Computed values

Crystal & System & Functional & Remark & ¹⁷O quadrupolar coupling constant C_Q [MHz] & EFG tensor asymmetry \\
\hline
amorphous phase of In-Ga-Zn-O with 5:1:6 cation stoichiometry & O atom (bonded to 3 In and 1 Zn; 3.45 Å from the defect) at interstitial H (charge +1; as a hydroxyl; nearest metals In at 2.6 Å, Zn at 2.7 Å, In at 2.8 Å, In at 2.8 Å and Ga at 2.9 Å) & r2SCAN & such values missed their lab check; a learned potential made the glass & 1.70 & 0.88 \\